Simulation summary

| Crystal | Space group | Functional | Remark | Result |
|---|---|---|---|---|
| C13H7F6N5 | C2/c | hybrid DFT (HSE06) | - | calculated smallest direct gap 4.12 eV; calculated band gap including spin-orbit coupling 4.12 eV |
| Ag2ClF | Cmce | DFT (r2SCAN) | - | calculated smallest direct gap 1.26 eV |
| Cs2VF6 | Cmcm | hybrid DFT (HSE06) | - | calculated smallest direct gap 3.41 eV |
| ZnPaCl6 | C2/m | r2SCAN+rVV10 | - | calculated smallest direct gap 1.10 eV; calculated band gap including spin-orbit coupling 0.94 eV |
| Pa2ZrSe6 | C2/m | hybrid DFT (HSE06) | - | calculated smallest direct gap 1.32 eV |
| C17H20AlNS | P-1 | hybrid DFT (HSE06) | - | calculated smallest direct gap 3.56 eV; calculated band gap including spin-orbit coupling 3.53 eV |
| K3Nd3PaS8 | R-3m | hybrid DFT (HSE06) | 4f levels left out | calculated smallest direct gap 1.66 eV |
| CH6N2OS | P21/c | hybrid DFT (HSE06) | - | calculated smallest direct gap 4.99 eV; calculated band gap including spin-orbit coupling 4.91 eV |
| BaBi2S4 | P-6 | hybrid DFT (HSE06) | - | calculated smallest direct gap 1.86 eV; calculated band gap including spin-orbit coupling 1.29 eV; calculated E_g^dir (with SOC) 1.31 eV |
| Rb7NaSi8 | Pa-3 | hybrid DFT (HSE06) | - | calculated smallest direct gap 2.34 eV; calculated band gap including spin-orbit coupling 2.31 eV |
| Ba6Co7F26 | Cm | r2SCAN+U | - | calculated smallest direct gap 3.64 eV |
| C16H17NO2S | P21 | hybrid DFT (HSE06) | - | calculated smallest direct gap 4.86 eV; calculated band gap including spin-orbit coupling 4.81 eV |
| arsenic oxytrifluoride | P1 | hybrid DFT (HSE06) | - | calculated smallest direct gap 5.90 eV; calculated band gap including spin-orbit coupling 5.90 eV |
| MgAlON | Pca21 | GW (G0W0@r2SCAN) | - | calculated smallest direct gap 5.34 eV; quasiparticle residue at the top of the valence band 0.79; Z factor at the conduction band edge 0.84 |
| RbFeS2 | Immm | hybrid DFT (HSE06) | - | calculated smallest direct gap 2.60 eV |
| Cu2NpBr6 | P21/c | hybrid DFT (HSE06) | - | calculated smallest direct gap 2.32 eV |